{"formula": "MgZn3S2Se2", "sg": "R3m", "case": "-0.5% uniaxial strain along [0001]", "xc": "M06-HF", "computed band gap [eV]": 7.77}
{"formula": "FrCs3Cl4", "sg": "Cmmm, No. 65", "xc": "PBEsol", "bulk modulus K [GPa]": 15}
{"formula": "CsIF6", "sg": "R-3", "case": "-1% biaxial strain in the (10-10) plane", "xc": "evGW0@r2SCAN", "computed min. direct gap [eV]": 7.356}
{"formula": "NbMn4Mg", "sg": "F-43m, No. 216", "xc": "MACE-MPA-0 (machine-learned potential)", "bulk modulus K [GPa]": 146}
{"formula": "Fr6S2IBr", "sg": "P-6m2, No. 187", "xc": "r2SCAN", "relative permittivity εr (electronic contribution, averaged over directions)": 3.139, "directionally averaged long-wavelength refractive index": 1.772}
{"formula": "Ge6MoWCo4", "sg": "I4/mmm, No. 139", "xc": "AM05", "electronic DOS in a window of about ±0.4 eV centered on the Fermi energy [states/eV per atom]": 0.849}
{"formula": "Co2NiAl3", "sg": "C2/m, No. 12", "xc": "PBEsol", "cell length a [Å]": 8.348, "unit-cell parameter b [Å]": 3.795, "lattice constant c [Å]": 4.914, "ρ_calc [g/cm3]": 6.041, "avg. NN distance rNN [Å]": 2.397, "conventional-cell β [°]": 114.6}
{"formula": "Ge5C3", "sg": "P-4m2, No. 115", "xc": "HSE06", "electronic DOS in a window of about ±0.2 eV centered on the Fermi energy [states/eV per atom]": 0.179}
{"formula": "VSn2Se4Te2", "sg": "C2/m", "xc": "HSE06", "remark": "not the ground state; doubtful: it includes the strain energy of another functional's geometry", "ΔEf [eV atom⁻¹]": -0.40}
{"formula": "AlB2-type HfB2", "sg": "P6/mmm, No. 191", "case": "under uniaxial strain of -1.5% in the [11-20] direction", "xc": "HSE06", "computed band gap [eV]": 0.00, "experiment": "unstrained HfB2 (P6/mmm): band gap 0 eV (a metal, no gap)"}
{"formula": "paramontroseite VO2", "sg": "Pnma, No. 62", "case": "(010) plane strained biaxially by +2.4%, remaining dimensions unchanged", "xc": "r2SCAN", "net magnetization [μB per atom]": 0.33}
{"formula": "Ga4SiGeSe2", "sg": "I-4", "xc": "PET-MAD-S 1.6+D3(BJ) (machine-learned potential)", "bulk modulus K [GPa]": 61}